{"compound": "SiH2(NMe2)2 adsorbed on Ir(111), with a quarter layer of O in fcc hollows (2×2)", "system": "adsorbed without dissociation, 0.98/nm²", "method": "r²SCAN+rVV10", "remark": "at best metastable, as a reacted form is lower in r2SCAN+rVV10", "length of the shortest adsorbate-to-surface H-Ir bond [angstrom]": 1.67, "largest Δd(Si-H) on adsorption [angstrom]": 0.168, "largest Δd(Si-N) on adsorption [angstrom]": -0.030, "largest Δd(C-N) on adsorption [angstrom]": 0.012}